Calculated properties

| compound | space group | case | expt. | theory | remark | result |
|---|---|---|---|---|---|---|
| ferroelectric orthorhombic hafnium oxide | - | -0.75% isotropic strain within the (001) plane | - | DFT (PBEsol) | - | longest distance from O to its first shell of neighbours 2.212 Å; strain normal to the (001) plane 0.520 % |
| H1 Se1 Y1 | P-6m2, No. 187 | -2.4% uniaxial deformation along [11-20] | - | GW (G0W0 from PBE) | - | computed smallest direct gap 2.858 eV |
| gamma-MoC | P-6m2 | at 9 GPa | MoC (WC type, P-6m2) at ambient pressure: density 8.774 g/cm³ (298 K, theoretical, from lattice constants); MoC (γ, hexagonal, P-6m2) at ambient pressure: a = 2.9 Å | DFT (PBE) | - | lattice constant a 2.891 Å; lattice constant c 2.809 Å; density 8.820 g/cm³; mean distance to the nearest neighbour 2.181 Å; shortest distance from Mo to its first shell of neighbours 2.181 Å; longest distance from Mo to its first shell of neighbours 2.181 Å |
| Hg1 Se2 Sn1 | - | nanosheet | - | SCAN | doubtful | electron affinity 4.21 eV |